Computed values

CsAlS2 [C2/c] by G0W0+BSE => refractive index at λ = 589 nm from the Bethe–Salpeter equation 1.909
Zr$_6$CBi [No. 148] by r²SCAN+SOC => calculated band gap 0.00 eV
Y3Ga3Zn2N2 [R-3m] by HSE06 => calculated band gap 0.00 eV
Zr2CoNi3Ge3 [Amm2], +2% biaxial strain in the (001) plane by OFR2 => calculated band gap 0.00 eV
VSnS$_2$Se$_2$ [No. 12] by rev-vdW-DF2 => near-Fermi-level density of states (DOS, window half-width ≈ 0.2 eV) 0.483 states/eV per atom, spin polarisation in the vicinity of the Fermi level 22.84 %, max. atomic spin moment m$_s$ 0.564 μ_B
ordered Hf$_{0.8}$Zr$_{0.2}$S$_2$ [No. 12], +4.5% [010]/[001] shear strain by evGW0@r²SCAN => calculated direct gap E$_g$,dir 2.045 eV
Sr$_4$Ag$_3$Ga [No. 25] by rVV10 => near-Fermi-level density of states (DOS, window half-width ≈ 0.2 eV) 0.635 states/eV per atom
Ta4Co3Ir3Al6 [Fmm2], Fmm2 order with 75% unlike pairs by optB88-vdW => net spin moment 0.09 μB/atom
C$_5$H$_5$Br$_2$N [No. 29], external pressure of 3 GPa by PET-MAD-S 1.6+D3(BJ) (machine-learned potential) (remark: doubtful: it relaxed to a cell whose proportions differ from the given one's by over 8%; without LO-TO splitting) => highest phonon wavenumber at q = 0 (without LO–TO splitting) 3257 1/cm
Sc$_2$IrCu [No. 225] by PBEsol => volume per atom 16.3 Å³ per atom
WIrO$_4$ [No. 65], (100) plane strained biaxially by -0.5% by PBEsol => near-Fermi-level density of states (DOS, window half-width ≈ 0.2 eV) 0.262 states/eV per atom, strain energy 1.208 meV/atom, average in-plane stress (tensile positive) -3.232 GPa
WCo8 [I4/mmm] by mTASK => near-Fermi-level density of states (DOS, window half-width ≈ 0.2 eV) 0.791 states/eV per atom, spin polarisation in the vicinity of the Fermi level -27.32 %, max. atomic spin moment m$_s$ 1.924 μ_B